Computed values

At the r2SCAN+rVV10 level, tetrakis(dimethylamido)hafnium adsorbed on a full inhibitor layer of dichlorodimethylsilane (bound by SiMe2Cl2 + H* → SiC2H6Cl* + HCl; 2.8 per nm²), less one molecule per cell, on a-SiO2 with a surface OH coverage of 4.1 per nm² (1.45 nm² cell) (remark: not checked against measurements; one patch of a glass that a learned potential made; the slab has a lower form) shows an adsorption energy of the intact molecule, negative when bound of -0.81 eV.